Computed values

Within HSE06, HfZr3O8 (space group P-1) is found to have a computed band gap of 5.28 eV.